First-principles data

1. Na4CP2O7·2H2O in P-4, neutral P vacancy, P-rich: r2SCAN+rVV10 defect formation enthalpy ΔHf 6.99 eV
2. wolframite InTaO4, neutral tantalum vacancy, Ta-rich: r2SCAN defect formation enthalpy ΔHf 16.17 eV
3. WC-type ZrTe, neutral tellurium vacancy, Te-rich: r2SCAN defect formation enthalpy ΔHf 4.46 eV
4. cubic Bi2(CO3)3 in I213, neutral carbon vacancy, C-rich: r2SCAN defect formation enthalpy ΔHf 6.20 eV
5. orthorhombic GeAsSe in Pnna, neutral arsenic vacancy, As-rich: r2SCAN+rVV10 defect formation enthalpy ΔHf 2.17 eV
6. hexagonal WMo3S8 in P-6m2, neutral tungsten vacancy, W-rich: r2SCAN+rVV10 defect formation enthalpy ΔHf 6.82 eV
7. B20 RuSi, neutral ruthenium vacancy, Ru-rich: r2SCAN defect formation enthalpy ΔHf 1.63 eV
8. orthorhombic SrV2O6 in Pnma, neutral strontium vacancy, Sr-rich: r2SCAN defect formation enthalpy ΔHf 10.74 eV
9. alpha-Cu3V2O8, neutral vanadium vacancy, V-rich: r2SCAN defect formation enthalpy ΔHf 11.69 eV
10. double perovskite La2ZnPtO6, neutral zinc vacancy, Zn-rich: r2SCAN defect formation enthalpy ΔHf 4.25 eV
11. Cu3Si in Pmmn, neutral Cu vacancy, site 2a at 0.25 0.25 0.15, Cu-rich: r2SCAN defect formation enthalpy ΔHf 0.60 eV
12. tetragonal In2AsP in I-42d, neutral phosphorus vacancy, P-rich: r2SCAN+rVV10 defect formation enthalpy ΔHf 2.88 eV